DFT results

transition-state theory on optB88-vdW//r2SCAN+rVV10 gives the reaction Ru(CO)3(dmbd·H)* + H2 → Ru(CO)2(dmbd·H)(H2)* + CO on TiN(111), with a full layer of O in the places of the next N, and H on one O in three, carrying the product of O-H* + Ru(dmbd)(CO)3 → O-Ru(CO)3(dmbd·H)* (0.93 nm² cell, gas at 10 Pa) (remark: not checked against measurements; a structure isn't fully relaxed) a log10 of the backward rate constant (s⁻¹) at 250 °C of 11.3, an Ea,des of the gaseous product at 250 °C (Arrhenius) of 0.30 eV and a log10 k in s⁻¹ for the product desorption step at 250 °C of 11.6.